DFT results

According to r2SCAN+rVV10, Sb substituting for Si (SbSi) in beta1-Ni₃Si (sublattice concentration 1/8) has a density of states within about 0.4 eV of the Fermi level of 0.573 states/eV per atom. At the DFT (r2SCAN) level, tetragonal FrCdP [P4/nmm] shows a formation energy of -0.42 eV/atom. At the DFT-PBEsol level, the (100) facet of orthorhombic HfNiSi₃ [Cmmm] (film 7.7 angstroms in thickness) shows a density of states within about 0.2 eV of the Fermi level of 0.371 states/eV per atom. At the WC level, Cr substituting for Ta (CrTa) (6-fold site) in ε-TaN [P-62m] (16.7% Cr-doped) shows a density of states within about 0.4 eV of the Fermi level of 0.340 states/eV per atom, a spin polarisation near the Fermi level of 50.35 %, a net spin moment of the cell of 1.089 μB and a largest spin moment on one atom of 1.179 μB.